formula; symmetry; system; theory; remark; result
hexagonal NbSi2; P6222; O_i, lowest-energy site, O coordinated by 2 Si, relative to gas-phase O2; RPBE on rescaled r²SCAN geometries; not checked against measurements; "solution energy without ZPE correction 0.14 eV; solution energy with zero-point vibrational energy (ZPVE) evaluated at the r2SCAN level 0.18 eV"
A-type La2O3; -; Sr_La-V_O associate, lowest-energy configuration for each charge state; DFT-HSE06; not checked against measurements; relaxation volume of the defect with charge 0 5.9 Å^3
a-InZnO (In:Zn = 1:5); -; "Zn atom (neighbours O at 1.96, 2.00 and 2.04 Å; H at 1.59 Å; nearest metal Zn at 2.72 Å; 1.59 Å from the defect) at an O vacancy with one H 3.5 Å away (charge -1; as H on metal; the missing O was bonded to 1 In and 3 Zn; the metals nearest to the vacant site are In at 1.6 Å, Zn at 1.9 Å, Zn at 2.6 Å, Zn at 2.6 Å and Zn at 3.0 Å)"; LAK on r²SCAN geometries; "such values missed their lab check; a learned potential made the glass; metals trap two of the electrons, and in HSE06 such forms are almost never as stable as charge +1; includes a lasting rearrangement of the glass"; "⁶⁷Zn quadrupolar coupling constant C_Q 24.4 MHz; EFG asymmetry parameter η 0.75"
free-standing (-111) slab of monoclinic (P21/c) HfO2 with 6 cation layers; -; 2×1 in-plane supercell, bare slab, 2 La replacing Hf plus 1 O vacancy in a 87 Å² cell, dopants in the film's middle layers; one-shot HSE06 on r²SCAN+rVV10 orbitals and geometries; "not checked against measurements; the k-mesh can miss a band edge"; "ionization energy of the surface with the higher vacuum level 7.61 eV; IP (surface with the lower vacuum level) 7.20 eV; χ (face with higher E_vac) 2.43 eV; E_vac − E_CBM on the side where the vacuum level is lower 2.02 eV; calculated band gap (counting any surface states) 5.18 eV"